| Crystal | Symmetry | Case | Method | Remark | r2SCAN activation energy for H2O dissociation from the gas phase [eV] |
|---|---|---|---|---|---|
| Hf2TiSi2 | P4/mbm | (001) surface | r²SCAN | on the Hf side of (001), with the saddle 0.91 eV below the gas | 0.00 |